Simulation summary

BaLa4NiS4 (Cmcm) by r²SCAN -> volume 26.6 A^3/atom